With r2SCAN+rVV10 with HSE06 band edges, we obtain for Cu2HgSe2SnTe2 [C2, #5] a p-type doping limit above the VBM of -0.07 eV and an n-type doping limit below the CBM of -0.04 eV.